First-principles data

| Formula | Symmetry | Case | Method | Remark | Result |
|---|---|---|---|---|---|
| MnAlSi | Pnma | neutral Si vacancy, 24-atom cell | GGA-PBEsol | - | net spin moment of the cell 3.999 μB; largest spin moment on one atom 0.849 μB |
| Sc4PdNi3 | R-3m | (10-10) surface, 3.9 Å film | r²SCAN+rVV10 | - | density of states within about 0.2 eV of the Fermi level 0.752 states/eV per atom |
| La2Ag3CuSn4 | P-4m2, No. 115 | neutral Ag_Sn (site 2 of 3), 30-atom cell, μi = μi(pure element) | r²SCAN | - | defect formation energy 0.30 eV |
| LaBrI2 | - | Se substituting for Br in a sheet, 1 in 8 | HISS | - | electron affinity 5.12 eV |
| Ta5Mn4Fe | P4/mmm | (101) surface, 8.9 Å film | HSE | doubtful: it includes the strain energy of another functional's geometry | surface energy 2.15 J/m² |
| TiMnTe8 | P422, No. 89 | - | r²SCAN | doubtful | shear modulus (Hill average) 9.06 GPa; Young's modulus (Hill average) 24.32 GPa; highest zone-centre vibration of the computed cell 214.2 cm⁻¹; energy of mixing from TiTe4 and MnTe4 in the P4/mcc structure 8.568 meV/atom; Poisson's ratio (Hill average) 0.342 |
| AtCl3 | Cmc21 | - | SCAN+rVV10 | - | energy of formation -0.57 eV per atom |
| IrCuZnGa | - | film, in (100) orientation,, thickness of about 10 Å, with substitution of the outermost Cu by Ag | HSE | - | theoretical band gap 0.00 eV |